DFT results

amorphous Ga-Zn oxide (Ga:Zn = 2:1), O atom (bonded to 1 Ga and 2 Zn; to 1 Ga and 3 Zn without the defect; 3.13 Å from the defect) at an O vacancy holding two H (charge 0; as two H on metals; the missing O was bonded to 2 Ga and 2 Zn; nearest metals Ga at 2.2 Å, Ga at 2.4 Å, Zn at 2.5 Å, Zn at 2.6 Å and Ga at 3.6 Å)
functional: HSE06 on r²SCAN geometries
remark: such values missed their lab check; a learned potential made the glass
quadrupole coupling C_Q of ¹⁷O: 4.38 MHz

amorphous In-Ga-Zn-O (In:Ga:Zn = 1:4:1), O atom (bonded to 2 In, 1 Ga and 1 Zn; 2.68 Å from the defect) at an O vacancy (charge 0; the missing O was bonded to 1 In and 2 Ga; nearest metals In at 1.2 Å, Ga at 1.6 Å, Ga at 3.2 Å, Ga at 3.3 Å and Ga at 3.4 Å)
functional: DFT-r2SCAN
remark: such values missed their lab check; a learned potential made the glass; includes a lasting rearrangement of the glass
quadrupole coupling C_Q of ¹⁷O: -2.82 MHz
field-gradient asymmetry η: 0.72

non-crystalline In-Ga oxide of metal composition In:Ga = 2:1, O atom (bonded to 3 In and 1 Ga; 3.74 Å from the defect) at an O vacancy (charge +2; the missing O was bonded to 1 In and 2 Ga; nearest metals Ga at 2.6 Å, In at 2.7 Å, In at 2.9 Å, Ga at 2.9 Å and Ga at 3.5 Å)
functional: LAK on r²SCAN geometries
remark: such values missed their lab check; a learned potential made the glass; includes a lasting rearrangement of the glass
quadrupole coupling C_Q of ¹⁷O: 1.82 MHz

non-crystalline Ga-Zn oxide of metal composition Ga:Zn = 1:2, O atom (bonded to 1 Ga and 2 Zn; 3.47 Å from the defect) at an O vacancy (charge 0; the missing O was bonded to 1 Ga and 2 Zn; nearest metals Zn at 1.3 Å, Ga at 1.6 Å, Zn at 1.7 Å, Zn at 3.4 Å and Ga at 3.5 Å)
functional: LAK on r²SCAN geometries
remark: such values missed their lab check; a learned potential made the glass
quadrupole coupling C_Q of ¹⁷O: 4.76 MHz

non-crystalline Ga2O3, O atom (bonded to 3 Ga; 2.49 Å from the defect) at an O vacancy (charge +2; the missing O was bonded to 3 Ga; nearest metals Ga at 1.9 Å, Ga at 2.4 Å, Ga at 2.7 Å, Ga at 3.0 Å and Ga at 3.2 Å)
functional: LAK on r²SCAN geometries
remark: such values missed their lab check; a learned potential made the glass
quadrupole coupling C_Q of ¹⁷O: 6.40 MHz

amorphous In-Ga-Zn-O (In:Ga:Zn = 2:3:1), O atom (bonded to 3 In; 3.11 Å from the defect) at interstitial H (charge -1; as H on metal; nearest metals Zn at 1.7 Å, Zn at 2.0 Å, In at 2.4 Å, In at 2.8 Å and Ga at 3.6 Å)
functional: HSE06 on r²SCAN geometries
remark: such values missed their lab check; a learned potential made the glass; usually not the lowest form at this charge; includes a lasting rearrangement of the glass
quadrupole coupling C_Q of ¹⁷O: 4.28 MHz

amorphous In-Ga-Zn oxide (In:Ga:Zn = 4:1:1), O atom (bonded to 2 In and 2 Ga; 3.60 Å from the defect) at an O vacancy holding two H (charge +2; as one H on metal and a hydroxyl; the missing O was bonded to 3 In and 1 Zn; nearest metals In at 2.1 Å, In at 2.3 Å, Zn at 2.3 Å, In at 2.6 Å and Ga at 3.3 Å)
functional: HSE06 on r²SCAN geometries
remark: such values missed their lab check; a learned potential made the glass
quadrupole coupling C_Q of ¹⁷O: -3.94 MHz

amorphous In-Zn oxide (In:Zn = 1:2), O atom (bonded to 4 In; 3.30 Å from the defect) at an O vacancy (charge 0; the missing O was bonded to 1 In and 3 Zn; nearest metals Zn at 1.6 Å, In at 1.6 Å, Zn at 2.2 Å, Zn at 2.8 Å and In at 3.3 Å)
functional: DFT-r2SCAN
remark: such values missed their lab check; a learned potential made the glass; it may ionize in a larger cell
quadrupole coupling C_Q of ¹⁷O: -1.59 MHz
field-gradient asymmetry η: 0.75

amorphous In-Ga-Zn-O (In:Ga:Zn = 1:1:2), O atom (bonded to 2 Ga and 1 Zn at 1.85 to 1.90 Å), defect-free, melt-quenched sample 7
functional: LAK on r²SCAN geometries
remark: such values missed their lab check; a learned potential made the glass
quadrupole coupling C_Q of ¹⁷O: 5.02 MHz

amorphous In-Zn oxide (In:Zn = 1:5), O atom (bonded to 1 In and 3 Zn; 2.99 Å from the defect) at interstitial H (charge +1; as a hydroxyl; nearest metals Zn at 2.3 Å, Zn at 2.3 Å, Zn at 2.6 Å, Zn at 2.6 Å and Zn at 2.7 Å)
functional: DFT-r2SCAN
remark: such values missed their lab check; a learned potential made the glass
quadrupole coupling C_Q of ¹⁷O: -1.57 MHz
field-gradient asymmetry η: 0.20

non-crystalline Ga-Zn oxide of metal composition Ga:Zn = 5:1, O atom (bonded to 2 Ga and 1 Zn; 3.23 Å from the defect) at an O vacancy (charge +2; the missing O was bonded to 3 Ga; nearest metals Ga at 1.7 Å, Ga at 2.4 Å, Ga at 2.7 Å, Ga at 2.9 Å and Ga at 3.2 Å)
functional: HSE06 on r²SCAN geometries
remark: such values missed their lab check; a learned potential made the glass
quadrupole coupling C_Q of ¹⁷O: 5.48 MHz

amorphous Ga-Zn oxide (Ga:Zn = 1:5), O atom (bonded to 4 Zn at 1.93 to 2.15 Å) (the lower in coupling of 2 such), defect-free, quenched sample 5
functional: LAK on r²SCAN geometries
remark: such values missed their lab check; a learned potential made the glass
quadrupole coupling C_Q of ¹⁷O: -2.95 MHz